According to DFT-HSE06, 4H hexagonal Ag (+2% strain along the [11$\bar{2}$0] axis, no transverse cell relaxation) has a mean density of states in a window of roughly ±0.2 eV centred on E$_{F}$ of 0.242 states/eV per atom and a Fermi-surface average of v$_{F}$ of 15.66 10⁵ m/s. At the DFT-PBEsol level, D023 InPd$_{3}$ ((110) in-plane biaxial strain of -1.5%, no out-of-plane cell relaxation) shows a mean density of states in a window of roughly ±0.2 eV centred on E$_{F}$ of 0.501 states/eV per atom, a strain energy per atom of 8.982 meV per atom and a half-trace of the in-plane stress tensor (compression negative) of -6.326 GPa. At the DFT-PBEsol level, V2NbCu3 (P4/mmm) (on the lattice of V2NbIr3) shows a mean density of states in a window of roughly ±0.2 eV centred on E$_{F}$ of 1.249 states/eV per atom, an isotropic shear modulus μ (Hill approximation) of 44.79 GPa, a VRH Young's modulus of 119.9 GPa, an elastic stiffness c11 of 147.2 GPa, an elastic stiffness c12 of 98.66 GPa and an elastic stiffness c13 of 116.0 GPa. According to DFT-PBEsol, orthorhombic Cu$_{4}$Ag$_{3}$InCo$_{2}$ (Amm2) has a mean density of states in a window of roughly ±0.2 eV centred on E$_{F}$ of 0.737 states/eV per atom, an electron spin polarization in an energy window around E$_{F}$ of -54.59 % and a maximum spin magnetic moment on a single atom of 1.516 μ_B. At the DFT-PBEsol level, monoclinic W$_{5}$Ta$_{2}$ (C2/m) (+3% biaxial strain parallel to (001)) shows a mean density of states in a window of roughly ±0.2 eV centred on E$_{F}$ of 0.428 states/eV per atom, a strain energy per atom of 41.74 meV per atom and a half-trace of the in-plane stress tensor (compression negative) of 13.31 GPa. According to DFT-PBEsol, VS (Pnma) has a mean density of states in a window of roughly ±0.2 eV centred on E$_{F}$ of 0.902 states/eV per atom. At the DFT (LDA) level, tetragonal GaFe$_{5}$Ge$_{2}$ (I4/mmm) shows a mean density of states in a window of roughly ±0.2 eV centred on E$_{F}$ of 0.546 states/eV per atom, an electron spin polarization in an energy window around E$_{F}$ of 11.96 %, an isotropic shear modulus μ (Hill approximation) of 122.2 GPa, a VRH Young's modulus of 315.0 GPa, an elastic stiffness c11 of 374.0 GPa and an elastic stiffness c12 of 189.2 GPa. According to DFT (LDA), trigonal VS$_{2}$ (P$\bar{3}$m1) has a mean density of states in a window of roughly ±0.2 eV centred on E$_{F}$ of 0.718 states/eV per atom and a Fermi-surface average of v$_{F}$ of 3.222 10⁵ m/s. At the rSCAN level, tetragonal Cu$_{6}$HfSb (P4/mmm) shows a mean density of states in a window of roughly ±0.2 eV centred on E$_{F}$ of 0.328 states/eV per atom. At the rMS-RPBEl level, GeSeTe (P21/m) shows a mean density of states in a window of roughly ±0.2 eV centred on E$_{F}$ of 0.057 states/eV per atom. According to DFT-PBEsol, VCr2InB4 (Pmmm) has a mean density of states in a window of roughly ±0.2 eV centred on E$_{F}$ of 0.516 states/eV per atom. At the DFT-r2SCAN level, tetragonal Rh$_{6}$MnTa (P4/mmm) shows a mean density of states in a window of roughly ±0.2 eV centred on E$_{F}$ of 0.841 states/eV per atom, an electron spin polarization in an energy window around E$_{F}$ of 13.01 % and a maximum spin magnetic moment on a single atom of 3.873 μ_B. According to HISS, tetragonal NiPt$_{6}$Ru (P4/mmm) has a mean density of states in a window of roughly ±0.2 eV centred on E$_{F}$ of 0.324 states/eV per atom, an electron spin polarization in an energy window around E$_{F}$ of -17.05 % and a maximum spin magnetic moment on a single atom of 2.782 μ_B. At the DFT-r2SCAN level, A15 RhCr$_{3}$ ((001) in-plane biaxial strain of +1%, no out-of-plane cell relaxation) shows a mean density of states in a window of roughly ±0.2 eV centred on E$_{F}$ of 1.528 states/eV per atom, a strain energy per atom of 4.925 meV per atom and a half-trace of the in-plane stress tensor (compression negative) of 6.209 GPa. According to DFT-r2SCAN, tetragonal In$_{5}$Ta$_{4}$Zn (P4/mmm) has a mean density of states in a window of roughly ±0.2 eV centred on E$_{F}$ of 0.521 states/eV per atom. At the r2SCAN+SOC level, Y2Pt3PdZn2 (P3m1) shows a mean density of states in a window of roughly ±0.2 eV centred on E$_{F}$ of 0.389 states/eV per atom.